First-principles data

Calculations on Ga3 P3 Se2 Te4 [P-1, No. 2] with HSE06 yield an electronic density of states near the Fermi level (within about 0.4 eV) of 0.252 states/eV per atom.

With rVV10, we obtain for Se3 Ta1 Te1 W1 [Pm, No. 6] an electronic density of states near the Fermi level (within about 0.4 eV) of 0.477 states/eV per atom.

Calculations on Ag1 Cu1 Si2 Sr1 [F222, No. 22] with LDA yield an electronic density of states near the Fermi level (within about 0.4 eV) of 0.334 states/eV per atom.

Calculations on Nb1 Pd1 [P4/mmm, No. 123] with PBEsol yield an electronic density of states near the Fermi level (within about 0.4 eV) of 0.751 states/eV per atom.